At the r²SCAN with spin-orbit coupling level, ScHBrF (space group Cmc2₁) shows an electronic band gap Eg at the r²SCAN+SOC level of 3.53 eV.

According to r²SCAN with spin-orbit coupling, Tl₃AsS₃ (space group R3m) has an electronic band gap Eg at the r²SCAN+SOC level of 1.13 eV.

According to r²SCAN with spin-orbit coupling, Rb₃HfSbS₂ (space group Cm) has an electronic band gap Eg at the r²SCAN+SOC level of 0.53 eV.